intermetallic Y4Ir2Ag (space group R-3m, no. 166); r²SCAN; unscreened Drude plasma frequency ħω_p 4.23 eV; minimum Drude plasma frequency over polarization directions 4.06 eV; lowest volume plasmon energy Ep 11.65 eV; −ε1/ε2 at 633 nm 0.20; fraction of incident sunlight absorbed by an opaque specimen 48 %; luminous transmittance T_lum for a 10 nm thin film 38 %
intermetallic SrLa7 (space group Fm-3m, no. 225); r²SCAN; λ at the reflectance dip 630 nm; reflectance at the local minimum of the reflection spectrum 67 %
hafnium zirconium oxide HfZr4O (space group C2/c, no. 15); r²SCAN; nearest-neighbour Zr–O distance 2.26 angstrom; nearest-neighbour Hf–Zr distance 3.17 angstrom
ZnMnSnS4 (space group Imma); r²SCAN; elastic tensor component C44 49.1 GPa; elastic tensor component C55 41.6 GPa; elastic tensor component C66 21.9 GPa